First-principles data

| formula | space group | theory | net magnetization [μ_B/atom] |
|---|---|---|---|
| MgMnSn2O6 | R3 | HSE06 | 0.50 |